DFT results

[DFT-PBEsol] MgHg2S3 (space group Cc), -2.4% uniaxial strain along [010]: elastic strain energy = 2.141 meV per atom, axial stress under uniaxial loading (tensile positive) = -1.143 GPa
[MACE-MPA-0 (machine-learned potential)] Ba2CuFeO3S (space group P4/nmm), -1.2% biaxial strain in the (100) plane: elastic strain energy = 1.936 meV per atom, average in-plane normal stress (+ tensile, − compressive) = -1.568 GPa
[GFN1-xTB (tight binding)] ordered Al₀.₅Ga₁.₅O₃ (space group R3, no. 146), +3% biaxial strain in (0001), no Poisson relaxation: elastic strain energy = 19.38 meV per atom, average in-plane normal stress (+ tensile, − compressive) = 9.353 GPa
[DFT-PBEsol] In₂Al₄As₅Bi (space group P3m1, no. 156), -2.25% biaxial strain in (0001), no Poisson relaxation: elastic strain energy = 12.58 meV per atom, average in-plane normal stress (+ tensile, − compressive) = -3.603 GPa
[SevenNet-l3i5 (machine-learned potential)] PtPd₃Ni₄ (space group I4/mmm, no. 139), under biaxial strain of -1.5% in the (001) plane: elastic strain energy = 3.361 meV per atom, average in-plane normal stress (+ tensile, − compressive) = -2.793 GPa
[r²SCAN+D3(BJ)-ATM] AuBiTe (space group C2/c, no. 15), under biaxial strain of +1.6% in the (001) plane: elastic strain energy = 3.684 meV per atom, average in-plane normal stress (+ tensile, − compressive) = 1.218 GPa
[r²SCAN+rVV10] CoI₃ (space group C2/m, no. 12), -0.8% uniaxial deformation along [010]: elastic strain energy = 0.445 meV per atom, axial stress under uniaxial loading (tensile positive) = -0.515 GPa
[Tersoff (force field)] zinc-blende Si₀.₅Ge₀.₅ (space group F-43m, no. 216), -2.4% uniaxial deformation along [001]: elastic strain energy = 4.150 meV per atom, axial stress under uniaxial loading (tensile positive) = -2.559 GPa